When double perovskite Sr₂MgOsO₆ is calculated with r2SCAN, the small-sphere absorption in water over the 400–700 nm range is 3.8 μm²/μm³ and the small-sphere absorption in water over the 700–1350 nm range is 1.1 μm²/μm³.

We ran r2SCAN on YSc₂Cu₂ (Cmcm, No. 63) and found that its small-sphere absorption in water over the 400–700 nm range is 25 μm²/μm³ and its small-sphere absorption in water over the 700–1350 nm range is 7.7 μm²/μm³.

We ran r2SCAN+rVV10 on Cu₃SbTe₄ (I4̄2m, No. 121) and found that its small-sphere absorption in water over the 400–700 nm range is 14 μm²/μm³ and its small-sphere absorption in water over the 700–1350 nm range is 6.6 μm²/μm³.

When Y₃Zn₄Si₄ (Immm, No. 71) is calculated with r2SCAN, the small-sphere absorption in water over the 400–700 nm range is 13 μm²/μm³ and the small-sphere absorption in water over the 700–1350 nm range is 4.2 μm²/μm³.

When Sr2Ag3Au (Cm) is calculated with r2SCAN, the small-sphere absorption in water over the 400–700 nm range is 31 μm²/μm³ and the small-sphere absorption in water over the 700–1350 nm range is 7.9 μm²/μm³.

We ran r2SCAN on TiNiRhPd (Pmmm, No. 47) and found that its small-sphere absorption in water over the 400–700 nm range is 7.0 μm²/μm³ and its small-sphere absorption in water over the 700–1350 nm range is 2.0 μm²/μm³.

When DyNi₄P₂ (P4₂/mnm, No. 136) is calculated with r2SCAN, the small-sphere absorption in water over the 400–700 nm range is 21 μm²/μm³ and the small-sphere absorption in water over the 700–1350 nm range is 6.4 μm²/μm³.

When cubic Laves phase LaMg₂ is calculated with r2SCAN, the small-sphere absorption in water over the 400–700 nm range is 24 μm²/μm³ and the small-sphere absorption in water over the 700–1350 nm range is 4.5 μm²/μm³.